First-principles data

| Crystal | Space group | Method | Result |
|---|---|---|---|
| Mg2Rh2Ge | Immm | r²SCAN | average Mg Bader charge 1.58 e; average Rh Bader charge -1.59 e; average Ge Bader charge 0.01 e |
| Hf3Ga | Cmcm | r²SCAN | average Hf Bader charge 0.53 e; average Ga Bader charge -1.60 e |
| C10H8Cl2N2O3S2Sb2 | P-1 | r2SCAN+rVV10 | average Cl Bader charge -0.68 e |
| Ho3Ni6Ga2 | Im-3m | r²SCAN | average Ho Bader charge 1.31 e; average Ni Bader charge -0.55 e; average Ga Bader charge -0.29 e |
| Sr2Rh4GaSn3 | P-4m2 | r²SCAN | average Sr Bader charge 1.41 e; average Rh Bader charge -0.95 e; average Ga Bader charge 0.25 e; average Sn Bader charge 0.24 e |
| C3H7NO5 | P2_1/c | r2SCAN+rVV10 | average C Bader charge 1.34 e; average H Bader charge 0.49 e; average O Bader charge -1.25 e; average N Bader charge -1.19 e |
| Fe4Ni5Zn | Pmmm | r²SCAN | average Fe Bader charge 0.34 e; average Ni Bader charge -0.31 e; average Zn Bader charge 0.18 e |
| NbMnSi | P4/nmm | r²SCAN | average Nb Bader charge 0.97 e; average Mn Bader charge 0.15 e; average Si Bader charge -1.12 e |
| WRuIr6 | P4/mmm | r²SCAN | average W Bader charge 1.32 e; average Ru Bader charge 0.36 e; average Ir Bader charge -0.28 e |
| RuZn2 | I41/amd | r²SCAN | average Ru Bader charge -0.40 e; average Zn Bader charge 0.20 e |
| MgAg2Ga2 | I4/mmm | r²SCAN | average Mg Bader charge 1.54 e; average Ag Bader charge -0.86 e; average Ga Bader charge 0.09 e |
| Ta2NbW5 | I4/mmm | r²SCAN | average Ta Bader charge 0.71 e; average Nb Bader charge 0.78 e; average W Bader charge -0.44 e |
| Sr2CaGe2 | P4/mbm | r²SCAN | average Sr Bader charge 1.28 e; average Ca Bader charge 1.15 e; average Ge Bader charge -1.73 e |
| YGaSi | I4_1md | r²SCAN | average Y Bader charge 1.60 e; average Ga Bader charge -0.66 e; average Si Bader charge -0.93 e |
| Zn2Br3Cl | Pmm2 | r2SCAN+rVV10 | average Zn Bader charge 1.06 e; average Br Bader charge -0.51 e; average Cl Bader charge -0.60 e |
| Pt4B | Ccce | r²SCAN | average Pt Bader charge -0.23 e; average B Bader charge 0.91 e |
| Cu2HfCl6 | C2/c | r2SCAN+rVV10 | average Cu Bader charge 0.55 e; average Hf Bader charge 2.45 e; average Cl Bader charge -0.59 e |
| NiSnF6·6H2O | R-3 | r2SCAN+U+rVV10 | average Ni Bader charge 1.44 e; average Sn Bader charge 2.84 e; average O Bader charge -1.24 e; average H Bader charge 0.64 e; average F Bader charge -0.76 e |
| Li2CrZr2S6 | C2/m | r²SCAN | average Li Bader charge 0.91 e; average Cr Bader charge 1.39 e; average Zr Bader charge 2.09 e; average S Bader charge -1.23 e |
| CeFeRhSi2 | I-4m2 | r²SCAN | average Ce Bader charge 1.54 e; average Fe Bader charge -0.15 e; average Rh Bader charge -1.26 e; average Si Bader charge -0.07 e |
| Ru2PdAl3 | Cmmm | r²SCAN | average Ru Bader charge -2.28 e; average Pd Bader charge -1.53 e; average Al Bader charge 2.03 e |
| ScAg5Zn6 | Immm | r²SCAN | average Sc Bader charge 1.48 e; average Ag Bader charge -0.38 e; average Zn Bader charge 0.07 e |
| Ba3Fe2WO9 | P-3m1 | r2SCAN+U | average Ba Bader charge 1.59 e; average Fe Bader charge 1.89 e; average W Bader charge 3.14 e; average O Bader charge -1.30 e |
| Ba3Cu2Si4 | C2/m | r²SCAN | average Ba Bader charge 1.23 e; average Cu Bader charge -0.44 e; average Si Bader charge -0.70 e |